Simulation summary

## clean W(110) surface, SiH2I2 adsorbed on a full inhibitor layer of butanethiol (bound by BuSH → C4H9S* + ½ H2; 6.1 per nm²), surface cell area 1.48 nm²
r²SCAN+rVV10 results
remark: not checked against measurements
molecular adsorption energy (negative if bound): -0.31 eV

## clean Cu(111) surface, reaction Ru(EtCp)2 → C14H17Ru* + H* (by C-H scission; Ru(EtCp)2 = bis(ethylcyclopentadienyl)ruthenium) at a full inhibitor layer of 1,3-diisopropylimidazol-2-ylidene (bound by IiPr → IiPr*; 1.3 per nm²), 1.48 nm² surface unit cell, gas-phase pressure of 10 Pa
transition-state theory on rev-vdW-DF2//r²SCAN+rVV10 results
remark: not checked against measurements; with estimated vibrations
Arrhenius activation energy of the reaction from the adsorbed state (250 °C): 2.16 eV
log10 of the rate constant of the reaction from the adsorbed state in s⁻¹ (250 °C): -7.0
log10 of the reverse rate constant in s⁻¹ (250 °C): 7.3
log10 of the reaction probability per collision (250 °C): -19.8

## amorphous Si3N4 with 4.3 NH2 and 4.3 NH per nm², carrying the product of Ru(PhEt)(Et-chd) → Ru(PhEt)* + Et-chd, H2 adsorbed, surface cell area 1.16 nm²
r²SCAN+rVV10 results
remark: not checked against measurements; includes a rearrangement of the surface; one patch of a glass that a learned potential made; the precursor's own reaction is doubtful; the reference surface relaxed to a lower form; the slab has a lower form
molecular adsorption energy (negative if bound): -0.21 eV

## a-SiO2 (4.1 OH/nm²), reaction [C8H17O3P]H* + MoCl5 → [C8H17O3P]MoCl4* + HCl at a full inhibitor layer of octylphosphonic acid (bound by OctPO3H2 + OH* → PC8H18O3* + H2O; 4.1 per nm²), less one molecule per cell,, surface cell area 1.45 nm²
optB88-vdW//r²SCAN+rVV10 results
remark: not checked against measurements; a chelated product may be lower; one patch of a glass that a learned potential made; the reference layer relaxed to a lower form; the slab has a lower form
reaction energy (from the separated reactants to the separated products): 0.86 eV

## bare a-HfO2, reaction Ru(dmbd)(CO)3 → Ru(dmbd)(CO)2* + CO (Ru(dmbd)(CO)3 = tricarbonyl(2,3-dimethylbutadiene)ruthenium), 1.19 nm² surface unit cell, gas-phase pressure of 10 Pa
transition-state theory on rev-vdW-DF2//r²SCAN+rVV10 results
remark: this method missed its lab check on sticking probabilities; a lower path may exist; one patch of a glass that a learned potential made
log10 of the net rate per site in s⁻¹, ignoring competing reactions (150 °C): -7.1
log10 of the net rate per site in s⁻¹, ignoring competing reactions (250 °C): -6.3
log10 of the net rate per site in s⁻¹, ignoring competing reactions (350 °C): -5.7
log10 of the net rate per site in s⁻¹, ignoring competing reactions (450 °C): -5.2

## Si(110), with one H on each top Si atom, reaction Si3H8 → SiH2(SiH3)* + SiH3* (opening one of the surface's Si-Si bonds), 1.25 nm² cell, gas at 10 Pa
transition-state theory on HSE06-D3(BJ)//r²SCAN+rVV10 results
remark: r2SCAN+rVV10 missed its lab check on sticking probabilities; with estimated vibrations
log10 of the rate constant of the reaction from the adsorbed state in s⁻¹ (250 °C): -17.6

## bare (100) face of TiN, reaction MoO2Cl2 → MoO2Cl2* (between the inhibitors) at a full inhibitor layer of butanoic acid (bound by nPrCOOH → C4H7O2* + ½ H2; 5.6 per nm²), less one molecule per cell,, 1.78 nm² surface unit cell, gas-phase pressure of 10 Pa
transition-state theory on optB88-vdW//r²SCAN+rVV10 results
remark: not checked against measurements; from a constrained structure, not a true saddle; the adsorbed precursor is ionized, so this holds only at about one per cell; the product can fall back, so it assumes a further step that takes 1 s; the top may be a constrained point on the way into the layer; with estimated vibrations
log10 of the net rate per site in s⁻¹, ignoring competing reactions (250 °C): 3.2
log10 of the net rate per site in s⁻¹, ignoring competing reactions (400 °C): -0.8
log10 of the net rate per site in s⁻¹, ignoring competing reactions (550 °C): -3.4

## clean Ru(0001) surface, reaction Ru(tmm)(CO)3 → Ru(tmm)(CO)2* + CO* (Ru(tmm)(CO)3 = tricarbonyl(trimethylenemethane)ruthenium) at a full inhibitor layer of p-toluidine (bound by toluidine → C7H8N* + ½ H2; 1.9 per nm²), less one molecule per cell,, 1.57 nm² surface unit cell, gas-phase pressure of 10 Pa
transition-state theory on optB88-vdW//r²SCAN+rVV10 results
remark: not checked against measurements; an unconfirmed saddle; with estimated vibrations
Arrhenius activation energy of the reaction from the adsorbed state (250 °C): 0.51 eV
log10 of the rate constant of the reaction from the adsorbed state in s⁻¹ (250 °C): 8.1
log10 of the reverse rate constant in s⁻¹ (250 °C): 6.1
log10 of the forward rate per site in s⁻¹, ignoring the reverse reaction (250 °C): 4.2

## clean c-TaN(100), distorted, reaction Ru(C6H6)(chd) → C12H13Ru* + H* (by C-H scission, on the surface's metal atoms; Ru(C6H6)(chd) = (benzene)(1,3-cyclohexadiene)ruthenium), 1.54 nm² surface unit cell, gas-phase pressure of 10 Pa
transition-state theory on r²SCAN+rVV10 results
remark: this method missed its lab check on sticking probabilities; a higher saddle may lie on the way; a lower path may exist; a structure isn't fully relaxed; assumes that the H is carried off; crowded by its periodic images; the adsorbed molecule has a nearly broken bond; the ideal slab's distortion is peculiar to this cell
log10 of the net rate per site in s⁻¹, ignoring competing reactions (150 °C): -6.2
log10 of the net rate per site in s⁻¹, ignoring competing reactions (250 °C): -2.1
log10 of the net rate per site in s⁻¹, ignoring competing reactions (350 °C): 0.6
log10 of the net rate per site in s⁻¹, ignoring competing reactions (450 °C): 2.6

## a-Al2O3 (7.2 OH/nm²), reaction O-H* + Si3H8 → O-SiH2(SiH3)* + SiH4, 1.11 nm² surface unit cell, gas-phase pressure of 10 Pa
transition-state theory on r²SCAN+rVV10 results
remark: this method missed its lab check on sticking probabilities; one patch of a glass that a learned potential made; other bonds change too; the slab has a lower form; with estimated vibrations
log10 of the reverse rate constant in s⁻¹ (250 °C): -5.7
log10 of the reaction probability per collision (250 °C): -8.7

## bare Mo(110), reaction MoO2Cl2 → MoOCl2* + O* at a full inhibitor layer of (dimethylamino)dimethyl(octyl)silane (bound by SiMe2(nOct)(NMe2) → SiC12H28N* + ½ H2; 2.6 per nm²), 1.54 nm² cell
r²SCAN+rVV10 results
reacting Mo-O distance at the transition state (shorter of two): 2.00 Å
reacting Mo-O distance at the transition state (longer of two): 3.13 Å

## model ruthenium native oxide, disordered RuO2 on Ru(0001), OH density 3.8 per nm², reaction Ru(tmm)(CO)3 → Ru(tmm)(CO)2* + CO (Ru(tmm)(CO)3 = tricarbonyl(trimethylenemethane)ruthenium) at a full inhibitor layer of aniline (bound by aniline + OH* → C6H6N* + H2O; 3.8 per nm²), less one molecule per cell,, 1.57 nm² surface unit cell, gas-phase pressure of 10 Pa
transition-state theory on r²SCAN+rVV10 results
remark: not checked against measurements; from a constrained structure, not a true saddle; one patch of a glass that a learned potential made; the true top may be higher; with estimated vibrations
log10 of the prefactor of the reaction from the adsorbed state in s⁻¹ (250 °C): 12.8
log10 of the rate constant of the reaction from the adsorbed state in s⁻¹ (250 °C): -1.0

## clean Co(0001) surface, reaction C4H9S* + H2 → BuSH + H* at a full inhibitor layer of butanethiol (bound by BuSH → C4H9S* + ½ H2; 6.1 per nm²), 1.47 nm² surface unit cell, gas-phase pressure of 10 Pa
transition-state theory on optB88-vdW//r²SCAN+rVV10 results
remark: r2SCAN+rVV10 missed its lab check on layers' densities and losses; a higher saddle may lie on the way; a lower path may exist; the saddle may be that of another motion
log10 of the net rate per site in s⁻¹, ignoring competing reactions (150 °C): -13.5
log10 of the net rate per site in s⁻¹, ignoring competing reactions (250 °C): -9.4
log10 of the net rate per site in s⁻¹, ignoring competing reactions (350 °C): -6.8
log10 of the net rate per site in s⁻¹, ignoring competing reactions (450 °C): -5.2

## hydroxylated (0001) surface of wurtzite ZnO with 5.6 bridging OH groups per nm², reaction O-[C3H9Si]* + HfCl4 → O-HfCl3* + [C3H9Si]Cl at a full inhibitor layer of (dimethylamino)trimethylsilane (bound by SiMe3(NMe2) + H* → SiC3H9* + C2H7N; 2.8 per nm²), less one molecule per cell,, surface cell area 1.44 nm²
optB88-vdW//r²SCAN+rVV10 results
remark: not checked against measurements; other bonds change too; the polar slab has an unscreened field
reaction energy (from the separated reactants to the adsorbed products): -1.61 eV
reaction energy (from the separated reactants to the separated products): -1.41 eV

## model of the native oxide film on cobalt, wurtzite CoO(0001) with bridging OH at a surface density of 5.7 nm⁻², reaction Ru(tmm)(CO)3 → Ru(tmm)(CO)2* + CO (Ru(tmm)(CO)3 = tricarbonyl(trimethylenemethane)ruthenium) at a full inhibitor layer of (dimethylamino)trimethylsilane (bound by SiMe3(NMe2) + H* → SiC3H9* + C2H7N; 2.8 per nm²), less one molecule per cell,, 1.40 nm² surface unit cell, gas-phase pressure of 10 Pa
transition-state theory on HSE06-D3(BJ)//r²SCAN+rVV10 results
remark: not checked against measurements; with estimated vibrations
log10 of the net rate per site in s⁻¹, ignoring competing reactions (150 °C): -14.0
log10 of the net rate per site in s⁻¹, ignoring competing reactions (250 °C): -11.4
log10 of the net rate per site in s⁻¹, ignoring competing reactions (350 °C): -9.7

## a-MoO3 with 4.1 OH/nm² (Mo native oxide model), reaction [C4H9O3P]H* + MoCl5 → [C4H9O3P]MoCl4* + HCl at a full inhibitor layer of butylphosphonic acid (bound by BuPO3H2 + OH* → PC4H10O3* + H2O; 3.4 per nm²), less one molecule per cell,, surface cell area 1.46 nm²
rev-vdW-DF2//r²SCAN+rVV10 results
remark: not checked against measurements; a chelated product may be lower; one patch of a glass that a learned potential made; the reference layer relaxed to a lower form
reaction energy (from the separated reactants to the separated products): 0.36 eV